transition-state theory on rev-vdW-DF2//r2SCAN+rVV10 gives bis(cyclopentadienyl)dimethylhafnium adsorbed on a full inhibitor layer of acetic acid (bound by AcOH + NH2* → C2H3O2* + NH3; 4.3 per nm²) on a-Si3N4 with 4.3 NH2/nm² and 4.3 NH/nm² (1.16 nm² supercell) (remark: not checked against measurements; one patch of a glass that a learned potential made; the slab has a lower form; with estimated vibrations) an Arrhenius activation energy for molecular desorption (250 °C) of 0.64 eV, a log10(k_des/s⁻¹) for molecular desorption at 150 °C of 10.2, a log10(k_des/s⁻¹) for molecular desorption at 250 °C of 11.7 and a log10(k_des/s⁻¹) for molecular desorption at 350 °C of 12.6.

r2SCAN+rVV10 gives polar orthorhombic (Pca21) ZrO2 with Sr on 3.12% of the cation sites and Mo on 3.12% of the cation sites (cell and ions relaxed to zero stress, single Zr30SrMoO64 SQS cell) a density (ρ) of 5.986 g/cm³ and an effective polar optical phonon frequency of 291 cm-1.

r2SCAN+rVV10 predicts that a free-standing (001) film of 6 cation layers cut from monoclinic (P21/c) Hf0.5Zr0.5O2 (Hf and Zr in alternate planes, in-plane lattice relaxed, with areas as cut, bare) (remark: this method missed its lab check; the film left that phase as it relaxed, and what it became depends on the search) has an interlayer relaxation between cation layers 1 and 2 relative to the bulk (numbered from the surface, averaged over both faces) of -6.6 %, an interlayer relaxation between cation layers 2 and 3 relative to the bulk (numbered from the surface, averaged over both faces) of 9.8 % and an interlayer relaxation between cation layers 3 and 4 relative to the bulk (numbered from the surface, averaged over both faces) of -7.2 %.

rev-vdW-DF2 gives an ordered monolayer of the thiol C6H6S (R-SH → RS* + ½ H2, R = phenyl) on pristine Cu(100) (areal density 5.26 nm⁻², 2-molecule supercell) (remark: this kind of calculation missed its lab check; without the metal adatoms that real thiolates bind; such tilts were far too large) a mean chain tilt from the substrate normal of 15.5 °.

r2SCAN+rVV10 predicts that Pbcn-HfO2 containing 12.5 at.% Sc (cation basis) and 6.25 at.% F (anion basis) (cell and ions relaxed to zero stress, single Hf28Sc4O60F4 SQS cell) has a crystal volume per cation-sublattice site of 36.46 Å³.

DFT (LDA) gives a rutile cell of 8 TiO2 formula units in which 2 Sc and 1 Mo occupy Ti sites (lowest-energy configuration found, zero stress, space group Imm2, ideal rutile axes a ≤ b) (remark: the same calculation in r2SCAN+rVV10 missed its lab check; the cell is polar, so this may be a frozen ferroelectric's response; undoped rutile TiO2 comes out much too soft) a soft-mode frequency along the a axis of 99 cm-1, a soft-mode frequency (E ∥ b) of 99 cm-1, a soft-mode frequency along the c axis of 99 cm-1, a soft-mode dielectric strength normalised to the sum over all polar phonons (E ∥ a) of 0.17, a ratio of the soft-mode dielectric strength to the ionic permittivity along b of 0.17 and a fractional soft-mode contribution to ε_ion along c of 0.23.

r2SCAN+rVV10//rev-vdW-DF2 gives AlI4 adsorbed on Al/Sc-terminated Al3Sc(111) (remark: the same calculation in rev-vdW-DF2 missed its lab check; some starts fell apart, so it may be short-lived) a formation energy E_f with respect to solid aluminum and gaseous HI and H2 of -6.33 eV.

DFT-HSE06 gives Ga3Zr2 (Fdd2) (r²SCAN geometry, c < a < b setting) a ballistic conductance per unit area across the (111) plane of 0.428 ×10¹⁵ S/m².